Computed values

When an O atom (bonded to 2 Ga and 1 Zn at 1.83 to 1.96 Å) in amorphous In-Ga-Zn-O (In:Ga:Zn = 1:3:6) (pristine, quenched model 1) is calculated with HSE06 on r2SCAN geometries (remark: such values missed their lab check; a learned potential made the glass), the quadrupole coupling C_Q of ¹⁷O is 6.29 MHz.

We ran DFT (PBEsol) on sphalerite-type GaN with Zr occupying 12.5% of the cation sublattice and compensating vacancies occupying 4.17% of it (fully relaxed Ga40Zr6N48 supercell, one special quasi-random structure) (remark: not checked against measurements) and found that its energy relative to the wurtzite phase is 41.9 meV per formula unit.

When Ga in place of one Rh atom 0.2 Å below the Al/Rh-terminated RhAl(110) surface is calculated with rev-vdW-DF2, the height of Ga above the clean surface's top atoms is 0.38 Å, the displacement of Ga from the lattice site is 0.57 Å, the distance from Ga to the nearest Al is 2.73 Å, the distance from Ga to the nearest Rh is 2.82 Å, the Bader charge of Ga is -0.23 e and the largest displacement of a host atom is 0.22 Å.

We ran transition-state theory on rev-vdW-DF2//r2SCAN+rVV10 on the reaction O-H* + HfCp(OMe)3 → O-Hf(C5H5)(OMe)2* + MeOH (HfCp(OMe)3 = (cyclopentadienyl)trimethoxohafnium) at a full inhibitor layer of acetic acid (bound by AcOH + OH* → C2H3O2* + H2O; 3.4 per nm²) on a-SiO2 with an OH site density of 4.1 sites/nm² (1.45 nm² slab cell, gas phase at 10 Pa) (remark: not checked against measurements; one patch of a glass that a learned potential made; the slab has a lower form; with estimated vibrations) and found that its log10 of the net rate per site in s⁻¹, ignoring competing reactions (150 °C) is -5.1, its log10 of the net rate per site in s⁻¹, ignoring competing reactions (250 °C) is -5.3 and its log10 of the net rate per site in s⁻¹, ignoring competing reactions (350 °C) is -5.4.

When the reaction [C5H7O2]* + Hf(MeCp)2Me(OMe) → Me* + [C5H7O2]Hf(MeCp)2(OMe) (Hf(MeCp)2Me(OMe) = methoxo(methyl)bis(methylcyclopentadienyl)hafnium) at a full inhibitor layer of acetylacetone (enol) (bound by Hacac + NH2* → C5H7O2* + NH3; 3.4 per nm²) on a-Si3N4 surface bearing 4.3 NH2 groups and 4.3 NH groups per nm² (1.16 nm² slab cell, gas phase at 10 Pa) is calculated with transition-state theory on HSE06-D3(BJ)//r2SCAN+rVV10 (remark: not checked against measurements; from a constrained structure, not a true saddle; its edge-sharing tetrahedra may be unusually reactive; one patch of a glass that a learned potential made; the slab has a lower form; with estimated vibrations), the Arrhenius activation energy of the reaction from the adsorbed state (250 °C) is 6.11 eV, the log10 of the rate constant of the reaction from the adsorbed state in s⁻¹ (250 °C) is -49.0 and the log10 of the reaction probability per collision (250 °C) is -60.8.

We ran B2GP-PLYP-D3(BJ)//ωB97X-D3(BJ) on gaseous BCl2(NH3) (name: amminedichloroboron) (remark: not checked against measurements) and found that its vertical ionization energy is 6.79 eV, its adiabatic ionization energy is 5.52 eV, its vertical electron affinity is 0.12 eV, its adiabatic electron affinity (the anion is in loosely held pieces) is 0.39 eV and its anion vertical detachment energy (the anion is in loosely held pieces) is 2.28 eV.

When the reaction O-H* + SiH4 → O-SiH3* + H2 on a-HfO2 with an OH site density of 6.7 sites/nm² (1.19 nm² slab cell, gas phase at 10 Pa) is calculated with transition-state theory on rev-vdW-DF2//r2SCAN+rVV10 (remark: this method missed its lab check on sticking probabilities; one patch of a glass that a learned potential made), the Arrhenius activation energy of the reaction from the adsorbed state (250 °C) is 0.74 eV, the log10 of the rate constant of the reaction from the adsorbed state in s⁻¹ (250 °C) is 4.1, the log10 of the reverse rate constant in s⁻¹ (250 °C) is 0.5 and the log10 of the reaction probability per collision (250 °C) is -8.1.

When an O atom (bonded to 3 In; 3.39 Å from the defect) at interstitial H (charge -1; as H on metal; nearest metals In at 1.9 Å, In at 2.0 Å, Ga at 3.0 Å, In at 3.1 Å and In at 3.4 Å) in indium gallium oxide (amorphous, 3 In per 1 Ga) is calculated with r2SCAN meta-GGA (remark: such values missed their lab check; a learned potential made the glass; usually not the lowest form at this charge; includes a lasting rearrangement of the glass), the quadrupole coupling C_Q of ¹⁷O is 4.79 MHz and the field-gradient asymmetry η is 0.26.